Compound, Space group, Case, Theory, Remark, Result
the reaction CH3CHNCH3* → CH3CNCH3* + H* on Al-terminated Ni2Al3(10-11), -, -, rev-vdW-DF2, this method missed its lab check, "activation barrier relative to the adsorbed reactant 0.57 eV; apparent activation barrier, referenced to the gas-phase reactant -1.73 eV"
the reaction HCOOH* → HCO* + OH* on Rh(211) precovered with 2.8 CH2CHCH2 per nm², -, 1.07 nm² cell, RPBE//rev-vdW-DF2, "the layer rearranges into a higher form than its reference, and a lower one may exist; the reactant is unbound in this method, so this means little", activation barrier relative to the adsorbed reactant 0.80 eV
α-cristobalite SiO2(101) slab with 4.9 single Si–OH groups per square nanometer of surface, -, "reaction O-SiH2I* + N2O → O-SiHI(OH)* + N2 (oxidant's insertion; following O-H* + SiH2I2 → O-SiH2I* + HI; the grafted Si is bonded to one O of the surface), 1.63 nm² surface cell", transition-state theory on HSE06-D3(BJ)//r²SCAN+rVV10 with a ωB97M-V cluster correction, not checked against measurements, log10 of the reaction rate per free site (s⁻¹) from the gas phase at 1 Torr and 100 °C -20.1; log10 of the reaction rate per free site (s⁻¹) from the gas phase at 1 Torr and 200 °C -15.1; log10 of the reaction rate per free site (s⁻¹) from the gas phase at 1 Torr and 300 °C -11.9; log10 of the reaction rate per free site (s⁻¹) from the gas phase at 1 Torr and 400 °C -9.6; log_10 k(100 °C) for barrier crossing by the adsorbed reactant (k in s⁻¹) -14.2; log_10 k(200 °C) for barrier crossing by the adsorbed reactant (k in s⁻¹) -8.6
reaction SiH3Cl* → SiH2Cl* + H* on Si-terminated tetragonal MoSi2(112) precovered with 3.6 (Cp) per nm², -, 1.65 nm² surface supercell, RPBE//rev-vdW-DF2, not checked against measurements; the search may have missed a lower arrangement of the layer, "energy change of the surface reaction, each species adsorbed on its own 0.47 eV"
monolayer MoS2, -, "one impact of a neutral 25 eV Cl atom, normal impact, aim point at in-plane distances of 1.44 and 1.89 Å from two outermost-layer S atoms, sample at 0 K, depths referenced to the topmost host atom, negative outward", r²SCAN molecular dynamics, "one trajectory, not a mean", projectile depth at 29.9 fs -0.29 Å; projectile depth at 39.3 fs 0.29 Å; projectile depth at 182.4 fs 0.59 Å; projectile depth at 322 fs -1.24 Å; projectile depth at 489.9 fs -3.05 Å; projectile depth at 700.2 fs -1.59 Å
monolayer ZrSe2 on a polar monolayer of α-In2Se3-type Al2Se3, -, "1×1 on 1×1 cells, the polar layer strained to fit, the polar layer's dipole towards ZrSe2, which lies on its fourfold side", r²SCAN+rVV10, "not checked against measurements; rough, as the gap is nearly or fully closed", VBO (ZrSe2 − polar layer) -0.823 eV; valence band maximum of ZrSe2 relative to the vacuum level below the polar layer -7.768 eV; conduction-band offset (CBO) of ZrSe2 with respect to the polar layer -2.050 eV; ZrSe2 CBM referenced to the vacuum level on the polar-layer side -6.934 eV
substitutional Rh impurity at a lattice site 3.1 Å beneath the (100) surface of W, -, -, RPBE on rescaled rev-vdW-DF2 geometries, the same calculation in rev-vdW-DF2 missed its lab check on pure metals, Rh_W defect formation energy with chemical potentials from solid Rh and solid W 0.93 eV; segregation energy relative to the equivalent site 4.6 Å below the surface (negative if this site is favored) 0.24 eV
ZnO, -, "point defect Fe(i), defect conc. 1E20/cm3, q = +2, 4 unpaired e⁻, directional avg., excl. free-carrier scattering", r²SCAN + T-matrix and Boltzmann transport, this method missed its lab check on dopants that give free carriers; the defect's scattering is probably a little low; leaves out scattering by the defect's spin or reorientation, phonon thermal conductivity kph at room temperature for a Casimir length of 20 nm 8.08 W m-1 K-1; phonon thermal conductivity kph at room temperature for a Casimir length of 100 nm 13.3 W m-1 K-1; phonon thermal conductivity kph at room temperature for a Casimir length of 1000 nm 19.3 W m-1 K-1
reaction (CH3)2NNH2* → N(CH3)2* + NH2* on Ir(111) precovered with 1.9 (MeCp) per nm², -, 1.61 nm² surface supercell, harmonic transition-state theory on r²SCAN+rVV10//rev-vdW-DF2, "the same calculation in rev-vdW-DF2 missed its lab check on clean surfaces' barriers; may be too fast, as any rise to the separated fragments isn't counted", log10 of the rate constant of the forward reaction in s⁻¹ at 200 °C 9.9; log10 of the rate constant of the forward reaction in s⁻¹ at 300 °C 10.3; log10 of the rate constant of the forward reaction in s⁻¹ at 400 °C 10.6
GaP, -, "point defect Pd(Ga), most stable configuration of each charge state", HSE06, the spin is unsure; not checked against measurements, "V_rel (q = -1, EF = VBM) -1.3 Å³; V_rel (q = -1, EF = CBM) 1.9 Å³; minimum dE_f/dε over defect orientations for biaxial tensile strain in the (001) plane, q = -1, EF at the VBM -32 meV/%; upper bound over defect orientations of the formation energy change per unit tensile biaxial strain in the (001) plane, charge -1, Fermi level at VBM 29 meV/%; lowest slope of formation energy vs. tensile strain among defect orientations, uniaxial stress along [110], charge -1, Fermi level at the valence band maximum -57 meV/%; max. dE_f/dε over orientations (uniaxial stress ∥ [110], tensile ε > 0, q = -1, EF = E_VBM) 25 meV/%"
La2Si2O7 in the amorphous state, -, "reaction La-O + H2 → La-H + H-O of one molecule with one La-O bond, one typical reaction site, bond length 2.43 Å, first shell of the attacked La: 8 O, of the leaving O: 1 Si and 2 La at 108° and 157° to the bond", r²SCAN+rVV10, a learned potential made the glass; other bonds change too; the attacked bond doesn't fully break, zero-point contribution to the energy of reaction (referenced to the isolated molecule and pristine glass) 0.23 eV
cassiterite (SnO2), -, "N(O)-N(O) associate, charge +2, spin 1, about C1 symmetry, nucleus: Sn with 5 O at 2.01 to 2.08 Å and 1 N at 2.24 Å, 2.93 Å from the atom with the most spin", r²SCAN on HSE06 geometries, -, spin-up minus spin-down electron count in the atom's Voronoi cell 0.042 electrons
"aq. HO2⁻ oxidation of Si(SiH3)(OH)2-SiH3 (Si-Si bond, Si cluster model)", -, multistep oxidation in 1 M etchant with 6 extra explicit solvent waters, B3LYP-D4/C-PCM, this method missed its lab check, Gibbs energy change at 25 °C on going from the structure at the foot of the ωB97M-V barrier to the one at its top 46.1 kJ mol⁻¹
amorphous gallium zinc oxide with an atomic Ga:Zn ratio of 1:5, -, "O atom (neighbours Zn at 1.93 Å (which has 4 O), Zn at 1.98 Å (4 O), Zn at 1.99 Å (3 O), Zn at 2.23 Å (4 O); 3.94 Å from the defect) at an O vacancy (charge +2; the missing O was bonded to 4 Zn; nearest metals Zn at 2.0 Å, Zn at 2.2 Å, Zn at 2.6 Å, Zn at 2.9 Å and Zn at 3.3 Å)", LAK on r²SCAN geometries, such values missed their lab check; a learned potential made the glass, ¹⁷O C_Q -2.06 MHz; quadrupole asymmetry parameter η 0.59
AlIr, Pm-3m, "rhodium diffusing by the vacancy mechanism, substituting for Ir, as a complex with a vacant Ir site", r2SCAN, -, net Bader charge of the Rh atom in the transition state -1.93 e; Rh magnetic moment at the saddle point 0 μB; V_rel (saddle point) 1.9 Å³; shortest Rh–Al separation in the transition-state geometry 2.32 Å; shortest Rh–Ir separation in the transition-state geometry 2.91 Å
m-ZrO2, -, "Ge(Zr)-Cl(O) associate, charge 0, spin 1/2, on the O site with 3 Zr at a mean 2.09 Å, about C1 symmetry, nucleus: Zr with 6 O at 2.05 to 2.24 Å and 1 Cl at 2.44 Å, 4.57 Å from the atom with the most spin", HSE06, this charge is never the stable one, quadrupolar coupling constant of ⁹¹Zr -14.8 MHz; η 0.88; spin-up minus spin-down electron count in the atom's Voronoi cell 0.023 electrons; local s-channel spin population (PAW-sphere projection) 0.003 electrons; integrated p spin density inside the atomic PAW sphere 0.001 electrons; d-orbital spin population in the atom's PAW sphere 0.015 electrons